| Crystal | System | Functional | Remark | Segregation energy at the preferred site with respect to the substitutional position in bulk Mo (negative = exothermic) [eV] |
|---|---|---|---|---|
| Cu at the Σ9 (114)[1-10] symmetric tilt grain boundary in bcc Mo | one solute atom per 0.84 nm² | RPBE | the same calculation in r2SCAN missed its lab check | -0.87 |